Simulation summary

Task: estimate the PBEsol ΔSCF on r2SCAN+rVV10 geometries result for a Zr atom (in C11H24N3Zr; bonded to 3 N and 5 C, and to O of the surface) of reacted ZrCp(NMe2)3 (turned into C11H24N3Zr (with H from the slab, on O)) on anatase TiO<sub>2</sub>(001) hydroxylated to 4.7 terminal OH groups/nm² (surface coverage 0.78 nm⁻²) (remark: its lab check passed, but had no case like this; the real surface's full reconstruction is left out; its calibration, in a metal, may not carry over; other products may be lower; less sure for a transition metal in a compound).
Answer: Zr 3d5/2 core-level binding energy (CLBE, from the surface's pre-adsorption vacuum level, aligned to one measured peak) 185.62 eV

Task: estimate the DFT (PBEsol) result for randomly distributed Nb_Ta substitutional defects in elemental tantalum (space group Im-3m, #229) (defect-to-lattice-site ratio 12.0:100).
Answer: typical spacing from one niobium atom to the closest other niobium atom 3.07 Å, typical interatomic distance from niobium to the closest tantalum atom 2.82 Å and typical spacing from one tantalum atom to the closest other tantalum atom 2.82 Å

Task: estimate the PBEsol ΔSCF on r2SCAN+rVV10 geometries result for a surface O atom (bonded to Si, and to Al of the adsorbate; 1.3 Å below the adsorbate-free surface's top heavy atom) beside reacted AlMe3 (split into C2H6Al (on O) and C2H6 (with CH3 from the slab, with no bond to the surface)) on α-cristobalite SiO<sub>2</sub>(101) surface with 4.9 OCH<sub>3</sub> groups per nm² (surface coverage 0.61 nm⁻²) (remark: its lab check passed, but had no case like this; other products may be lower).
Answer: O 1s core-level binding energy (CLBE, from the surface's pre-adsorption vacuum level, aligned to one measured peak) 535.52 eV and ΔBE(O 1s) vs. the substrate peak -1.34 eV

Task: estimate the HSE06-D3(BJ)//r2SCAN+rVV10 result for the etch step (*N)2SiF2 + ClF3(g) → (*N)SiF3 + *N(ClF2) (ClF3 breaking the Si-N back bond; once the site has reacted with 1 HF) on amorphous Si<sub>3</sub>N<sub>4</sub> surface with 4.3 F/nm² and 4.3 NH/nm² (reacting Si: initial d(Si-F) = 1.58, 1.58 Å, d(Si-N) = 1.72, 1.74 Å, 1.72 Å bond broken, 1.16 nm² supercell) (remark: its electronic state is in doubt; one patch of a glass that a learned potential made; one site of one small amorphous model; the surface is metastable, as it has a lower form).
Answer: theoretical E<sub>g</sub> of the thin slab at the TS, surface states included 0.43 eV

Q: What does r2SCAN+rVV10 give for an F atom (bonded to Hf of the surface) of reacted CF2 (split into CF (on Hf and O) and F (on Hf)) on pristine (-111) facet of m-HfO<sub>2</sub> (surface coverage 0.76 nm⁻²) (remark: other products may be lower)?
A: The F–Hf bond length to the surface is 1.94 Å and the height relative to the topmost heavy atom of the surface before adsorption is 0.6 Å.

Q: What does rev-vdW-DF2 give for cyclo[CCHCHCHCH] adsorbed on Ir(100) (remark: this method missed its lab check)?
A: The reaction energy of formation from gaseous CH<sub>4</sub> and gaseous H<sub>2</sub> is 4.09 eV.

Task: estimate the r2SCAN on HSE06 geometries result for Os on Zn's site in wurtzite ZnO (space group P63mc) (charge +1, spin 3/2, about Cs symmetry, nucleus: O with 4 Zn at 1.97 to 1.98 Å, 3.44 Å from the atom with the most spin) (remark: the ground state is unsure; in a test radical the isotropic part was over 25% off the all-electron value).
Answer: isotropic ¹⁷O HFCC -11.5 MHz and A<sub>dip</sub>(¹⁷O) (A∥ = A<sub>iso</sub> + 2A_dip) -1.55 MHz

Task: estimate the DD-r2SCAN result for a complex of a Li-for-Zn substitution and a Li-for-Zn substitution in indium gallium zinc oxide (space group P2/m, #10) (cation-ordered structure, total magnetic moment 1 μB for q = -1 and 0 μB for q = -2) (remark: the pair isn't bound at some charges; such barriers missed their lab check, and real ones can be far lower).
Answer: classical barrier for electron capture at charge state -1 (configuration-coordinate diagram) 0.05 eV

Q: What does HSE06-D3(BJ)//r2SCAN+rVV10 with a ωB97M-V cluster correction give for the reaction BCl3(g) → BCl2* + Cl* (dissociative adsorption) at the two atoms of the upper terrace's last dimer (bare Si and bare Si) on 2×1-reconstructed Si(001) with rebonded SB steps, otherwise H-terminated (A = 4.73 nm² per surface cell) (remark: r2SCAN+rVV10 missed its lab check on barriers; a bare dimer is flat rather than buckled in some state; a barrierless path may exist)?
A: The TS energy vs. separated reactants is -0.35 eV and the reverse reaction barrier is 2.14 eV.

Task: estimate the binary-encounter-Bethe (BEB) theory on G0W0 levels//ωB97X-D3(BJ) result for gaseous Al(OH)2 (name: dihydroxoaluminium) (remark: not checked against measurements).
Answer: total ionisation cross section σ<sub>ion</sub> for 70 eV electrons 7.01 Å², total ionisation cross section σ<sub>ion</sub> for 100 eV electrons 6.92 Å², total ionisation cross section σ<sub>ion</sub> for 200 eV electrons 5.64 Å², total ionisation cross section σ<sub>ion</sub> for 500 eV electrons 3.40 Å² and total ionisation cross section σ<sub>ion</sub> for 1000 eV electrons 2.08 Å²

Task: estimate the DFT (r2SCAN) result for a Zn atom (bonded to 5 O; 3.92 Å from the defect) at an O vacancy holding one H (charge +1; as H on metal; the missing O was bonded to 1 In, 2 Ga and 1 Zn; nearest metals Ga at 1.9 Å, In at 2.4 Å, Zn at 2.5 Å, Ga at 2.6 Å and Ga at 3.5 Å) in amorphous multicomponent oxide with In, Ga and Zn cations in a mole ratio of 3:2:1 (remark: not checked against measurements; a learned potential made the glass; without the cell's charged background, about 0.2 eV higher per unit of positive charge; with the core hole its sign may differ).
Answer: initial-state Zn 1s core-level shift (CLS) from the mean Zn binding energy in the defect-free film 0.00 eV and initial-state Zn 1s core-level binding energy shift relative to the same atom in the defect-free structure 0.01 eV

Q: What does r2SCAN+rVV10 give for Be and Si co-doped wurtzite GaN (25% and 25% of cation sites, respectively) (fully relaxed, one Ga<sub>24</sub>Be<sub>12</sub>Si<sub>12</sub>N<sub>48</sub> SQS, lowest unconstrained polarization switching pathway found for 48 f.u.) (remark: not checked against measurements)?
A: The switching barrier E<sub>b</sub> is 96.1 meV per formula unit.

Task: estimate the r2SCAN+rVV10 result for the reaction Co* + 2 Cl* + 2 HNMe2(g) → Co vacancy + Co(NMe2)2(g) + 2 HCl(g) at a top Co atom (originally bonded to 5 Cl) on (10-14)-oriented CoCl<sub>2</sub> surface (surface area of 1.49 nm² per cell) (remark: this method missed its lab check on which materials etch).
Answer: overall ΔE per removed atom 4.88 eV

Q: What does hybrid DFT (HSE06) give for gallium vacancy near the heterointerface of pseudomorphic Al<sub>0.5</sub>Ga<sub>0.5</sub>N grown on GaN(0001) (3.5 Å into Al<sub>0.5</sub>Ga<sub>0.5</sub>N from interface 2, the N-polarity (000-1) surface of GaN adjoining Al<sub>0.5</sub>Ga<sub>0.5</sub>N, 4 N first neighbours) (remark: one site in one model; a metastable level; a broken-symmetry spin state; this method missed its lab check)?
A: The vertical trap level above E<sub>V</sub> of GaN, charge state +1 → 0 is 0.91 eV, the ionic relaxation energy in charge state 0 after a vertical transition from charge state +1 is 0.39 eV, the vertical trap level above E<sub>V</sub> of GaN, charge state 0 → +1 is 0.14 eV, the ionic relaxation energy in charge state +1 after a vertical transition from charge state 0 is 0.38 eV and the offset ΔQ of the potential energy minima in the configuration coordinate diagram, +1/0 is 1.3 amu^½ Å.

Q: What does HSE06 on r2SCAN geometries give for an O atom (bonded to 3 In at 2.04 to 2.19 Å) in a-In-Ga-O (cation ratio In:Ga = 3:1) (defect-free, melt-quenched sample 7) (remark: such values missed their lab check; a learned potential made the glass)?
A: The ¹⁷O NMR quadrupolar coupling parameter C_Q is 5.11 MHz.

Task: estimate the rev-vdW-DF2 result for the reaction cyclo[C(CHCH)CHCHCHCH]* → cyclo[C(CHC)CHCHCHCH]* + H* on Al-terminated Ni2Al3(10-11).
Answer: stretched C-H bond length in the TS geometry (bond breaking) 1.72 Å, abs(ν<sub>imag</sub>) at the TS, rigid slab 826 1/cm, net Bader charge of the adsorbate at the transition state -3.13 e and ZPVE correction to the forward barrier height -0.13 eV